Calculated properties

Q: What does r²SCAN+rVV10 with HSE06 band edges give for the point defect Si_Ga in AgCuGaInTe4 (I-4, #82)?
A: The transition level above valence band (+1/0) is 1.10 eV and the transition level below conduction band (+1/0) is 0.01 eV.